First-principles data

Crystal & Space group & Method & Mass density [g/cm³] & Energy relative to competing phases [meV per atom] & E_coh per atom [eV/atom] \\
\hline
BaTiS3 (barium titanium sulfide) & #186 & r²SCAN & 3.99 & 8 & 5.06 \\